Simulation summary

At the r²SCAN with hybrid band edges level, the Si₀.₇Sc₀.₃O₁.₅₉N₀.₁₈/GaN insulator-semiconductor interface (remark: a learned potential made the glass; this method failed a lab check: barrier for electrons) shows a CBO (Si₀.₇Sc₀.₃O₁.₅₉N₀.₁₈ minus GaN) of 3.32 eV.

According to r²SCAN+rVV10 with HSE06 band edges, Fm-3m Pd(100) on Fd-3m La2Sn2O7(100) (remark: this method failed a lab check: a barrier's change between two metals on one substrate) has a Schottky barrier height for electrons of 3.14 eV and a Schottky barrier height for holes of 1.30 eV.

At the r²SCAN with HSE06 band edges level, Pd2Si on Ge(110) shows a Schottky barrier height for electrons of 0.629 eV and a Schottky barrier height for holes of 0.0233 eV.

At the r²SCAN+rVV10 with HSE06 band edges level, Imma SiB₃(100) covered by P4/mbm Ta₃B₂(100) (remark: this method failed a lab check: a barrier's change between two metals on one substrate) shows a Schottky barrier height for electrons of 0.574 eV and a Schottky barrier height for holes of 1.62 eV.

According to r²SCAN+rVV10 with HSE06 band edges, Fm3̄m CaO(100) covered by Im3̄m Mo(100) (remark: this method failed a lab check: a barrier's change between two metals on one substrate) has a Schottky barrier height for electrons of 1.24 eV and a Schottky barrier height for holes of 4.07 eV.

At the r²SCAN+rVV10 with HSE06 band edges level, R3m InSe(0001) covered by Fm3̄m Au(111) (remark: this method failed a lab check: a barrier's change between two metals on one substrate) shows a Schottky barrier height for electrons of -0.0262 eV and a Schottky barrier height for holes of 1.15 eV.

At the r²SCAN+rVV10 with HSE06 band edges level, Im-3m Ta(110) on R-3m NaScO2(10-14) (remark: this method failed a lab check: a barrier's change between two metals on one substrate) shows a Schottky barrier height for electrons of 1.79 eV and a Schottky barrier height for holes of 3.99 eV.

According to r²SCAN+rVV10 with HSE06 band edges, R3̄c Ga₂O₃(0001) covered by R3̄m Y₂C(0001), lattice match 2 (remark: this method failed a lab check: a barrier's change between two metals on one substrate) has a Schottky barrier height for electrons of -0.483 eV and a Schottky barrier height for holes of 5.12 eV.

According to r²SCAN+rVV10 with HSE06 band edges, C2/c SrGa₄O₇(100) covered by Fm3̄m TiN(100) (remark: this method failed a lab check: a barrier's change between two metals on one substrate) has a Schottky barrier height for electrons of 0.446 eV and a Schottky barrier height for holes of 3.93 eV.

At the r²SCAN+rVV10 with HSE06 band edges level, I4₁/amd TbPO₄(100) covered by Fm3̄m Pd(110) (remark: this method failed a lab check: a barrier's change between two metals on one substrate; 4f levels left out) shows a Schottky barrier height for electrons of 4.04 eV and a Schottky barrier height for holes of 3.87 eV.

According to r²SCAN+rVV10 with HSE06 band edges, Pnma Sb₂S₃(100) covered by Im3̄m Mo(110), lattice match 2 (remark: this method failed a lab check: a barrier's change between two metals on one substrate) has a Schottky barrier height for electrons of 0.754 eV and a Schottky barrier height for holes of 1.03 eV.

According to r²SCAN+rVV10 with HSE06 band edges, SnS₂ monolayer in contact with NbS₂ (remark: this method failed a lab check: a barrier's change between two contacts, against spectra) has a Schottky barrier height for electrons of 1.22 eV and a Schottky barrier height for holes of 1.25 eV.

According to r²SCAN+rVV10 with HSE06 band edges, Im-3m Ta(100) on P63/mmc BaAgP(10-10) (remark: this method failed a lab check: a barrier's change between two metals on one substrate) has a Schottky barrier height for electrons of 0.685 eV and a Schottky barrier height for holes of 0.0503 eV.

According to r²SCAN+rVV10 with HSE06 band edges, I4̄2d CuInS₂(110) covered by I4/mmm Gd₂BiO₂(001) (remark: this method failed a lab check: a barrier's change between two metals on one substrate; 4f levels left out) has a Schottky barrier height for electrons of -0.317 eV and a Schottky barrier height for holes of 1.51 eV.

According to r²SCAN+rVV10 with HSE06 band edges, the NiAl(110)/BaF₂(110) (fluorite structure) interface has a Schottky barrier height for electrons of 2.78 eV.

According to r²SCAN+rVV10 with HSE06 band edges, Pa3̄ ZnSe₂(100) covered by Fm3̄m HoAs(100), lattice match 2 (remark: this method failed a lab check: a barrier's change between two metals on one substrate; 4f levels left out) has a Schottky barrier height for electrons of 0.892 eV and a Schottky barrier height for holes of 0.761 eV.